DFT results

Crystal, Case, Method, Remark, ¹⁷O quadrupole coupling constant (C_Q) [MHz]
amorphous In-Ga oxide (In:Ga = 2:1), "O atom (bonded to 2 In and 1 Ga; to 2 In and 2 Ga without the defect; 3.29 Å from the defect) at interstitial H (charge -1; as a hydroxyl; nearest metals Ga at 2.4 Å, In at 2.7 Å, In at 2.8 Å, Ga at 2.8 Å and In at 3.0 Å)", HSE06 on r²SCAN geometries, "such values missed their lab check; a learned potential made the glass; it may ionize in a larger cell; metals trap two of the electrons, and in HSE06 such forms are almost never as stable as charge +1", 6.46
a-InGaZnO (In:Ga:Zn = 3:1:1), "O atom (bonded to 2 In and 1 Ga; to 1 In and 1 Ga without the defect; 3.63 Å from the defect) at an O vacancy (charge 0; the missing O was bonded to 4 In; nearest metals In at 1.8 Å, In at 1.9 Å, In at 2.3 Å, In at 2.8 Å and Zn at 3.8 Å)", LAK on r²SCAN geometries, such values missed their lab check; a learned potential made the glass; the structure isn't a minimum in HSE06; includes a lasting rearrangement of the glass, 4.70
amorphous In-Ga-Zn oxide (In:Ga:Zn = 1:3:6), "O atom (bonded to 1 In and 2 Ga at 1.83 to 2.10 Å), defect-free, quenched sample 5", HSE06 on r²SCAN geometries, such values missed their lab check; a learned potential made the glass, 5.34
a-InGaZnO (In:Ga:Zn = 1:4:1), "O atom (bonded to 3 In and 1 Ga; 2.66 Å from the defect) at interstitial H (charge -1; as H on metal; nearest metals Ga at 1.6 Å, Ga at 1.6 Å, Ga at 2.5 Å, Ga at 3.1 Å and Ga at 3.3 Å)", HSE06 on r²SCAN geometries, such values missed their lab check; a learned potential made the glass; usually not the lowest form at this charge; includes a lasting rearrangement of the glass, 2.16